Crystal, Space group, Theory, "Calculated monolayer E_g,dir − E_g [eV]", IP of the freestanding monolayer [eV], ΔE_vac across an isolated layer [eV], Calculated ΔE_g (free-standing 1L − bulk) [eV], net sheet magnetisation of a free-standing layer [μB per nm²]
KSn4S8, C2/m, r2SCAN+rVV10, 0.00, 6.69, 0.00, 0.16, 0